Computed values

Task: estimate the r2SCAN result for CaGdAgS3 in C2/m.
Answer: effective mass of holes in the b direction 0.30 m₀ and mh* along c 0.67 m₀

Task: estimate the HSE06 result for C13H10BrNO2 in P-1.
Answer: calculated minimum direct band gap 3.01 eV and calculated band-gap energy (incl. SOC) 2.95 eV